Simulation summary

1. In₄Ag(1 0 0) (I4/m), thickness t = 10.3 Å: r²SCAN (remark: doubtful: it includes the strain energy of another functional's geometry) E_surf 0.44 J m-2
2. Bi₂AsS(11-20) (R-3m), thickness t = 4.0 Å: PBEsol E_surf 0.30 J m-2
3. V₂CSn MAX phase(11-20), thickness t = 6.2 Å: PET-MAD-S 1.6 (machine-learned potential) E_surf 2.21 J m-2
4. Sn₂CdPbTe₄(0 1 0) (C2/m), thickness t = 11.1 Å: r2SCAN+rVV10 E_surf 0.42 J m-2
5. ZrCuTlSe₃(1 1 0) (Cmcm), thickness t = 11.0 Å: LDA (remark: doubtful: it includes the strain energy of another functional's geometry) E_surf 0.57 J m-2
6. scandium sesquisulfide (Sc₂S₃) (Fddd), (0 1 0) surface plane, thickness t = 10.3 Å: PBEsol E_surf 0.56 J m-2
7. Co₂HfSc(1 1 0) (P4/mmm), thickness t = 4.4 Å: r²SCAN E_surf 2.03 J m-2
8. ordered Sn₀.₅Ge₁.₅C(11-20) (P3m1), thickness t = 7.2 Å: PBEsol E_surf 0.94 J m-2
9. CoZrSi(1 0 0) (P4/nmm), thickness t = 13.0 Å: PBEsol E_surf 2.51 J m-2
10. Zr2ZnSi (Amm2), (010) surface, 7.6 Å film: HSE06 (remark: doubtful: it includes the strain energy of another functional's geometry) E_surf 2.21 J m-2
11. Nb3C2 (R-3c), (0001) surface, 15.0 Å film: PET-OMat-S (machine-learned potential) E_surf 2.97 J m-2
12. ZnPt₆La₂(0001) (P-3m1), thickness t = 18.2 Å: PBEsol E_surf 1.03 J m-2